Crystal	Case	Method	Remark	Binding energy of the Ir 4f7/2 photoemission line (zero at the Fermi level, calibrated using one measured line) [eV]	Ir 4f7/2 CLS relative to the substrate component [eV]
0.25 ML O(fcc)/Ir(111)-(2×2)	surface Ir atom (bonded to 9 Ir, and to Cl of the adsorbate; 1.2 Å below the adsorbate-free surface's top heavy atom) beside intact adsorbed GeCl4, areal coverage of 0.98 per square nanometer	PBEsol ΔSCF on r2SCAN+rVV10 geometries	its lab check passed, but had no case like this; at best metastable, as a reacted form is lower	60.50	-0.31